Simulation summary

* MnFePdNi5 [Immm, No. 71]: MACE-MPA-0 (machine-learned potential) bulk elastic modulus 193 GPa
* PtCo3SiGe3 [Pm]: PBEsol density 9.684 g/cm^3, average nearest-neighbor distance 2.326 Å, cell length a 5.306 Å, unit-cell edge length b 3.301 Å, length of lattice vector c 6.050 Å, angle β between the conventional lattice vectors a and c 90.67 °
* HZO [Pc, No. 7], (001)-plane biaxial strain: -1.6%: CHGNet 0.3.0 (machine-learned potential) V/N 11.3 Å³ per atom
* In3GaS4, nanosheet, -0.5% equibiaxial in-plane strain: PBE electron effective mass m* 0.26 m_e